Calculated properties

Q: What does ωB97X-D3(BJ) give for gaseous cyclopentanone⁺ (doublet, cation of: cyclopentanone)?
A: The zero-point energy is 3.263 eV.

Task: estimate the ωB97X-D3(BJ) result for gaseous AlCl(OH2)⁻ (doublet, in loosely held pieces, anion of: aquachloroaluminium).
Answer: zero-point energy 0.663 eV, smallest harmonic wavenumber 82 1/cm and max. harmonic vib. freq. 3812 1/cm

Q: What does ωB97X-D3(BJ) give for gaseous pyrimidine?
A: The zero-point energy is 2.118 eV.

Q: What does ωB97X-D3(BJ) give for gaseous BF3 (name: boron trifluoride)?
A: The zero-point energy is 0.339 eV.